Computed values

## ZnCdMgSe₂S (P1), P1 ordering, 56% unlike pairs
DFT-r2SCAN results
hole eff. mass (directional harmonic avg.): 0.425 m₀
ΔE vs. C2 order: -0.198 meV/atom

## HgPbBaO₂Cl₂ (Cm), using the BaPbHgO₂Br₂ cell parameters
DFT (LDA) results
remark: doubtful
hole eff. mass (directional harmonic avg.): 2.511 m₀

## KFr₃Br₄ (Cmmm), ε_[010] = -1.5%, uniaxial
v2-sregTM results
remark: doubtful
hole eff. mass (directional harmonic avg.): 1.405 m₀

## CHN₅O₃ (Cc), ε_[001] = -1.6%, uniaxial
mTASK results
remark: doubtful
hole eff. mass (directional harmonic avg.): 4.993 m₀

## Li₅SbO₅ (C2/m)
DFT-r2SCAN results
hole eff. mass (directional harmonic avg.): 1.380 m₀

## CdSiN₂ (I4̄2d), ε_biax = +2.4% in the (001) plane, all other strains zero
DFT-PBEsol results
hole eff. mass (directional harmonic avg.): 1.028 m₀
strain energy E_s: 16.55 meV/atom
average in-plane normal stress (+ tensile, − compressive): 9.060 GPa

## AlCsS₂ (C2/c), using the CsAlSe₂ cell parameters
SCAN results
remark: doubtful
hole eff. mass (directional harmonic avg.): 2.594 m₀

## Ag2VPO6 (C2/m)
DFT-PBEsol results
remark: doubtful
hole eff. mass (directional harmonic avg.): 2.830 m₀

## MoNb₂O₈ (Cmm2)
PBEsol+U results
hole eff. mass (directional harmonic avg.): 2.258 m₀

## CuTeBiSe (R3m)
DFT-PBEsol results
remark: doubtful: the gap is so narrow that the bands may be inverted
hole eff. mass (directional harmonic avg.): 0.259 m₀

## RuSrTeO₆ (P312)
SCAN results
hole eff. mass (directional harmonic avg.): 1.950 m₀
largest atomic spin magnetic moment: 1.500 μ_B

## LiAlC4N4 (P-43m)
DFT-HSE06 results
remark: doubtful
hole eff. mass (directional harmonic avg.): 6.633 m₀